Simulation summary

CePd2Al3In5 [Cm] | hybrid DFT (HSE06) | mean density of states in a window of roughly ±0.4 eV centred on E_F: 0.213 states/eV per atom | near-E_F spin polarization: 0.00 % | maximum local spin moment: 1.008 μ_B
Cs3RbOBr2 [Immm] | DFT (r2SCAN) | volume: 41 Å³ per atom
Mo4N3 [Imm2], O substituting for N (ON) (site 2 of 2), with 6.67% oxygen | hybrid DFT (HSE06) (remark: doubtful: the cell isn't fully relaxed) | mean density of states in a window of roughly ±0.4 eV centred on E_F: 0.318 states/eV per atom
K2SnHfSe4 [P2/m], neutral K vacancy (site 2 of 2), 32-atom cell, from the pure elements | DFT (r2SCAN) (remark: doubtful) | E_f: 1.8 eV
CoPd2Ni4 [R3m], (11-20)-oriented surface, 6.4-Å-thick slab | DFT (PBEsol) | mean NN distance: 2.400 angstrom | film thickness measured between the outermost atomic centers: 5.444 angstrom | shortest interatomic distance: 2.310 angstrom
Mg2InN [R-3m] | TM (remark: doubtful: it includes the strain energy of another functional's geometry) | formation enthalpy: -0.5 eV atom⁻¹
Zr2InN [R-3m], (11-20)-oriented surface, 6.5-Å-thick slab | DFT (r2SCAN) | electron work function: 3.2 eV
cubic TiAl3, Ge substituting for Al (GeAl), 1 of 24 replaced | hybrid DFT (HSE06) | mean density of states in a window of roughly ±0.4 eV centred on E_F: 0.450 states/eV per atom
TiCo8 [I4/mmm], neutral Ti-on-Co antisite (TiCo) (next to 10 Co and 2 Ti), Ti-rich limit, 27-atom supercell | DFT (r2SCAN) (remark: doubtful) | E_f: -0.1 eV
ScZrN2 [R-3m], (11-20) surface, 8.0 Å film | DFT (r2SCAN) | γ_surf: 3.0 J m-2
YSc2N3 [Pmmn], C substituting for N (CN) (next to 4 Sc and 2 Y), with 8.33% carbon | DFT (PBEsol) | theoretical electronic gap between occupied and empty levels: 0.000 eV
CdP2 [Pna21], Fe substituting for Cd (FeCd), 1 of 8 replaced | r²SCAN+rVV10 | net spin magnetisation per cell: 4 μ_B | maximum local spin moment: 3.270 μ_B